Computed values

## VRu5 in Cmmm
PBEsol results
crystal density: 11.55 g/cm^3
mean nearest-neighbour (NN) spacing: 2.641 angstrom
lattice constant a: 3.752 angstrom
length of lattice vector b: 11.38 angstrom
cell length c: 3.744 angstrom
average Ru-site bond length (12 nearest neighbors): 2.660 angstrom

## InV4NiSe8 in F-43m, No. 216
PBEsol results
crystal density: 6.077 g/cm^3
mean nearest-neighbour (NN) spacing: 2.394 angstrom
lattice constant a: 10.33 angstrom
average V-site bond length (6 nearest neighbors): 2.533 angstrom

## TaMoRuIr5 in Pmm2
r²SCAN results
crystal density: 19.01 g/cm^3
mean nearest-neighbour (NN) spacing: 2.711 angstrom
lattice constant a: 3.871 angstrom
length of lattice vector b: 3.896 angstrom
cell length c: 7.756 angstrom
average Ir-site bond length (12 nearest neighbors): 2.746 angstrom

## Ni6Cu2Zn in Fmmm, No. 69
r²SCAN results
crystal density: 9.185 g/cm^3
mean nearest-neighbour (NN) spacing: 2.443 angstrom
lattice constant a: 3.527 angstrom
length of lattice vector b: 10.56 angstrom
cell length c: 10.57 angstrom
average Ni-site bond length (12 nearest neighbors): 2.481 angstrom

## Fe8Ag in I4/mmm, No. 139
PBEsol results
crystal density: 8.673 g/cm^3
mean nearest-neighbour (NN) spacing: 2.401 angstrom
lattice constant a: 8.563 angstrom
cell length c: 2.897 angstrom
average Fe-site bond length (12 nearest neighbors): 2.590 angstrom

## ZnY2Pd3 in P4/mmm, No. 123, under biaxial strain of +1% in the (001) plane
r²SCAN results
crystal density: 8.107 g/cm^3

## IrGa2 in C2/m, No. 12
r²SCAN results
crystal density: 11.88 g/cm^3
mean nearest-neighbour (NN) spacing: 2.537 angstrom
lattice constant a: 9.122 angstrom
length of lattice vector b: 3.044 angstrom
cell length c: 7.324 angstrom
β (conventional cell): 114.3 deg

## CsSiH in P21/m
PBEsol results
crystal density: 3.511 g/cm^3
mean nearest-neighbour (NN) spacing: 1.977 angstrom
lattice constant a: 5.340 angstrom
length of lattice vector b: 4.030 angstrom
cell length c: 7.523 angstrom
β (conventional cell): 108.8 deg